Simulation summary

We ran HSE06 on Ni on La's site in hexagonal La2O3 in P-3m1 (net spin 3 μB at charge 0 and 2 μB at charge -1) and found that its mass-weighted displacement ΔQ between charge states 0 and -1 is 2.42 amu^½ Å and its maximum atomic displacement between charge states 0 and -1 is 0.20 Å.